When NbVSn2S6Se2 [Cm] is calculated with r2SCAN, the volume per atom is 23.3 Å³/atom.